First-principles data

Si8CGe7 [Pmm2]
functional: PBEsol
N(E) within ~0.4 eV of E_F: 0.094 states/eV per atom

W3MoCu2Al10 [P4/mmm], neutral C in an interstitial position (C_{i}), simulation box of 32 atoms
functional: r2SCAN+D3(BJ)-ATM+SOC
N(E) within ~0.4 eV of E_F: 0.216 states/eV per atom

MoVS3Se [Pm]
functional: rVV10
N(E) within ~0.4 eV of E_F: 0.586 states/eV per atom

Ti2FeIr [P4/mmm]
functional: r2SCAN
N(E) within ~0.4 eV of E_F: 0.571 states/eV per atom
spin polarization near E_F: 28.73 %
largest single-site spin moment (m_max): 1.764 Bohr magnetons